DFT results

## wurtzite AlN, platinum on the aluminum site, charge 0, spin 3/2, about C3v symmetry, nucleus: N with 4 Al at 1.88 to 1.90 Å, 4.8 Å from the atom with the most spin, mean of 9 alike
r2SCAN on HSE06 geometries results
remark: in a test radical the isotropic part was over 25% off the all-electron value
¹⁴N isotropic hyperfine coupling constant: 0.91 MHz
axial part b of the ¹⁴N hyperfine interaction (A∥ = a_iso + 2b): 0.28 MHz